Calculated properties

| Formula | Space group | Theory | Result |
|---|---|---|---|
| MnNi4Al | C2/m | r²SCAN | calculated band-gap energy 0.00 eV |
| La2AuGa7 | P4mm | r²SCAN | 450 nm reflectance 61 %; 550 nm reflectance 59 %; 633 nm reflectance 62 %; 650 nm reflectance 62 % |
| Rb3Ce2ThS6 | C2/m | HSE | calculated band-gap energy 0.00 eV |
| VCrPt2 | P4/mmm | r²SCAN | average volume per atom 14.3 A^3/atom |